First-principles data

Crystal & Symmetry & Theory & Energy of formation [eV/atom] \\
\hline
Sb2C6AsF9 & Pm & r²SCAN+rVV10 & -1.6 \\